First-principles data

r2SCAN+rVV10 gives K2MgSnS4 (I-4) a centroid of the occupied S 3p PDOS (E_VBM = 0) of -1.29 eV.

r2SCAN+rVV10 predicts that AgInAs₂Se₆ (P3̄1c) has a centroid of the occupied As 4s PDOS (E_VBM = 0) of -12.59 eV, an electron occupation of the 4p subshell per arsenic atom of 3.0, an electron occupation of the 4p subshell per selenium atom of 4.4 and a centroid of the occupied Se 4p PDOS (E_VBM = 0) of -2.68 eV.

r2SCAN+rVV10 predicts that AgBi₅Se₈ (F4̄3m) has a centroid of the occupied Se 4p PDOS (E_VBM = 0) of -2.13 eV.

r2SCAN+rVV10 predicts that BaPbSnBr₆ (P4₂nm) has a centroid of the occupied Sn 5s PDOS (E_VBM = 0) of -5.00 eV, an electron occupation of the 5p subshell per tin atom of 1.4, an electron occupation of the 4p subshell per bromine atom of 5.5 and a centroid of the occupied Br 4p PDOS (E_VBM = 0) of -2.22 eV.

r2SCAN+rVV10 predicts that TlBiPo₂ (R3̄m) has a centroid of the occupied Bi 6p PDOS (E_VBM = 0) of -3.21 eV, an electron occupation of the 6p subshell per polonium atom of 4.2 and a centroid of the occupied Po 6p PDOS (E_VBM = 0) of -2.20 eV.

r2SCAN+rVV10 predicts that AgSn₃Cl₇ (P2₁) has a centroid of the occupied Cl 3p PDOS (E_VBM = 0) of -2.91 eV.

r2SCAN+U+rVV10 gives K₂Tl₂CrCl₆ (C2/m) a centroid of the occupied Cr 3d PDOS (E_VBM = 0) of -1.71 eV, an electron occupation of the 3p subshell per chlorine atom of 5.6 and a centroid of the occupied Cl 3p PDOS (E_VBM = 0) of -3.24 eV.

r2SCAN+rVV10 predicts that Fr₂RbAmCl₆ (Fm3̄m) has a centroid of the occupied Cl 3p PDOS (E_VBM = 0) of -2.60 eV.

r2SCAN+rVV10 gives Rb3NaPu2Se6 (C2/m) a centroid of the occupied Se 4p PDOS (E_VBM = 0) of -1.40 eV.

r2SCAN+rVV10 gives MoSeS₃Cl (P1̄) a centroid of the occupied Cl 3p PDOS (E_VBM = 0) of -1.63 eV.

r2SCAN+rVV10 gives UBr3Cl (C2/m) a centroid of the occupied Cl 3p PDOS (E_VBM = 0) of -3.46 eV.

r2SCAN+rVV10 gives KAgHfTe₃ (P2₁/m) a centroid of the occupied Te 5s PDOS (E_VBM = 0) of -11.24 eV, an electron occupation of the 5p subshell per tellurium atom of 4.7 and a centroid of the occupied Te 5p PDOS (E_VBM = 0) of -2.70 eV.

r2SCAN+rVV10 gives chalcopyrite LiGaTe2 (I-42d) a centroid of the occupied Te 5p PDOS (E_VBM = 0) of -1.85 eV.

r²SCAN predicts that Cu₂Ga₂SeS₃ (C2) has a centroid of the occupied Se 4p PDOS (E_VBM = 0) of -3.76 eV, an electron occupation of the 3p subshell per sulfur atom of 4.7 and a centroid of the occupied S 3p PDOS (E_VBM = 0) of -4.38 eV.

r2SCAN+rVV10 gives BaBe₂SnCl₈ (R3̄) a centroid of the occupied Cl 3p PDOS (E_VBM = 0) of -2.38 eV.

r2SCAN+rVV10 predicts that Cs5NpS6 (C2/m) has a centroid of the occupied S 3p PDOS (E_VBM = 0) of -1.31 eV.